{"compound": "Ta2Ru", "space_group": "P-3m1", "method": "HSE06", "remark": "doubtful: it includes the strain energy of another functional's geometry", "E_form [eV atom⁻¹]": -0.44}
{"compound": "LaYGeMoO8", "space_group": "I-4, tetragonal", "method": "AM05", "remark": "doubtful: it includes the strain energy of another functional's geometry", "E_form [eV atom⁻¹]": -2.61}
{"compound": "WAuSe4", "space_group": "P2/m", "method": "r²SCAN+rVV10", "E_form [eV atom⁻¹]": -0.14}
{"compound": "Sc-Mg compound ScMg3", "space_group": "P63/mmc, hexagonal", "method": "OFR2", "E_form [eV atom⁻¹]": -0.04}
{"compound": "Pt-Cd-Ag compound PtCdAg2", "space_group": "P4mm, tetragonal", "method": "r²SCAN+SOC", "E_form [eV atom⁻¹]": -0.11}
{"compound": "ScHf3N2S2", "space_group": "P3m1, trigonal", "method": "SevenNet-0 (machine-learned potential)", "E_form [eV atom⁻¹]": -1.70}
{"compound": "Ti-Ga-Al compound TiGa2Al", "space_group": "I4/mmm, tetragonal", "method": "HSE06", "E_form [eV atom⁻¹]": -0.41}
{"compound": "AgGaTeS", "space_group": "I212121, orthorhombic", "method": "PBEsol", "E_form [eV atom⁻¹]": -0.34}